Calculated properties

Q: What does SevenNet-0 (machine-learned potential) give for Hg$_8$SSe$_7$ (space group P3m1)?
A: The bulk modulus K is 42 GPa.

Task: estimate the HSE12s result for LaAu$_2$SbAs (space group P4/nmm).
Answer: cell volume per atom 23.5 Å³ per atom